First-principles data

With PW91, we obtain for NbMnCoAl [F-43m] (-1.5% biaxial strain in the (001) plane) a volume per atom of 12.9 Å³/atom.